Simulation summary

Task: estimate the PET-OMat-S (machine-learned potential) result for AgCuBr2 (space group P3m1).
Answer: formation energy -0.4 eV/atom

Q: What does DFT (PBEsol) give for ScAl2InO6 (space group R3)?
A: The static dielectric constant is 14.

Q: What does MACE-MPA-0 (machine-learned potential) give for CaCuAlSb2 (space group P3m1)?
A: The volume is 26 Å³/atom.

Task: estimate the HSE06@PBE result for the (11-20) surface of CdZnS2 (space group P3m1) (4.0 Å film).
Answer: electron affinity 3.4 eV